Simulation summary

compound; symmetry; system; theory; remark; result
threefold-coordinated Si atom with one dangling bond and three Si neighbours, near the interface between HfSiO4 and Si(001); -; 0.5 Å into the Si from interface 2, the lower (001) face of Si against HfSiO4, total charge 0, reaction: Si• + H2O → Si-OH + H; HSE06; "one path at one site in one model; the released atom ends up bonded, not free; an end point may not be fully relaxed; more than one step, with one saddle converged; not checked against measurements"; apparent reaction barrier measured from the isolated neutral dangling bond and gaseous H2O 0.92 eV
hydroxylated monoclinic HfO2(-111) surface (2.3 terminal OH/nm², 2.3 bridging OH/nm²); -; "Br atom (bonded to Hf of the surface; accepting an H bond from O) of reacted SiBr4 (split into Br3Si (on Hf and O) and Br (on Hf)), surface concentration Γ = 0.76 nm⁻²"; r2SCAN on r2SCAN+rVV10 geometries; other products may be lower; "ground-state QTAIM charge of Br -0.69 e; q_Bader(Br) with the core hole (hole charge included) 0.07 e; increase in the adsorbate's Bader electron population with the core hole (an overestimate of the charge transfer) 0.20"
the aqueous cleavage of the Si-B bond of SiH2(OH)-BH3⁻ (a cluster model of boron-doped silicon) by NH2O⁻; -; 3 further explicit waters, etchant at 1 mol/L, direct path with no adduct; ωB97M-V/SMD//B3LYP-D4; "this method missed its lab check; continuum solvation is poor at so high a charge"; "Gibbs free energy barrier at 25 °C (largest rise from the reactants or any preceding minimum) 127.7 kJ/mol; log10 k (Eyring, per bond, k in s⁻¹, 25 °C, 1 M etchant) -9.6; log_10 of the second-order transition-state theory rate constant per bond in M⁻¹ s⁻¹ (25 °C, dilute limit) -9.6"
hexagonal wurtzite Zn0.67Mg0.33O with 8.33% anion-site S doping; -; stress-free, single Zn32Mg16O44S4 special quasirandom structure, lowest-barrier path found without constraints for polarization reversal in 48 formula units; HSE06 on r2SCAN+rVV10 geometries; not checked against measurements; polarization reversal barrier 49.7 meV per formula unit
Ru(0001) (clean surface); -; "C atom (bonded to H, 2 C and Co, and to Ru of the surface; one of 4 alike) of intact adsorbed CoCp2, surface concentration Γ = 0.99 nm⁻²"; r2SCAN on r2SCAN+rVV10 geometries; may be in another magnetic state; "ground-state QTAIM charge of C -0.19 e; q_Bader(C) with the core hole (hole charge included) -1.22 e; increase in the adsorbate's Bader electron population with the core hole (an overestimate of the charge transfer) 0.95; peak-to-peak variation of the initial-state carbon 1s shift among like atoms 0.24 eV"
hexagonal niobium(III) nitride (NbN); #187; Na in solid solution, Δμi ≤ 0 and vacancy E_f ≥ 0 as the only bounds on the rich limits, no limits from other compounds; RPBE on r2SCAN geometries; "not checked against measurements; a structure wasn't relaxed in its final electronic state"; "Nb-rich equilibrium activation enthalpy of interstitial diffusion, with its most stable site as the zero of energy 8.48 eV; N-rich equilibrium activation enthalpy of interstitial diffusion, with its most stable site as the zero of energy 10.39 eV"
V_O–2H complex near the interface of a-HfO2 on a-SiO2; -; a-HfO2 side of interface 1, d = 2.7 Å; TASK; "one site in one model; the same calculation in HSE06 missed its lab check"; thermodynamic transition level ε(+2/0) relative to the valence band maximum of amorphous HfO2 3.01 eV
W(110) (clean surface); -; "surface W atom (bonded to 10 W, and to 2 C of the adsorbate; 0.1 Å above the adsorbate-free surface's top heavy atom) beside intact adsorbed Ru(EtCp)2, surface concentration Γ = 0.88 nm⁻²"; RPBE ΔSCF on r2SCAN+rVV10 geometries; "its lab check passed, but had no case like this; partly dissociated, with a bond stretched by over 18%"; W 4f7/2 CLS relative to the substrate component -0.20 eV